monoclinic ZrO$_{2}$ [P2$_{1}$/c], Ir$_{Zr}$, charge +1, spin 1, about C1 symmetry, nucleus: Zr with 7 O at 2.04 to 2.27 Å, 3.21 Å from the atom with the most spin
functional: r²SCAN on HSE06 geometries
remark: not checked against measurements; the ground state is unsure
e²qQ/h (⁹¹Zr): 26.4 MHz

HfZrO$_{4}$ [Pc], La$_{Hf}$, polar orthorhombic phase, Hf and Zr in alternate (001) planes, charge +1, spin 1, about C1 symmetry, nucleus: Zr with 7 O at 2.03 to 2.28 Å, 8.3 Å from the atom with the most spin
functional: PBEsol on HSE06 geometries
remark: a lower, rearranged state exists; the defect's images may have set the spin's place
e²qQ/h (⁹¹Zr): 23.1 MHz
spin density integrated over the atom's Voronoi cell: 0.008 electrons